Simulation summary

hexagonal ordered Ge0.5Si0.5O2 in P6_3, under an applied pressure of 9 GPa; DFT-r2SCAN; hole mass (harmonic mean over directions): 1.899 m_e
Sr3Hf2SnO9 in P4/mmm, +3.6% shear strain between [110] and [001]; DFT-PBE; hole mass (harmonic mean over directions): 1.349 m_e; energy relative to the unstrained cell: 4.633 meV/atom; shear stress: 2.934 GPa
matlockite-type SrFBr, -2% [110] uniaxial strain; PBE+D3(BJ) (remark: doubtful); hole mass (harmonic mean over directions): 1.511 m_e
tetragonal ordered Sr0.5Ba0.5TiO3 in P4/mmm; DFT-PBE (remark: doubtful); hole mass (harmonic mean over directions): 1.176 m_e